| formula | space group | method | E_f [eV atom⁻¹] |
|---|---|---|---|
| Rh2AgZn3 | P4/mmm, No. 123 | DFT-PBEsol | -0.31 |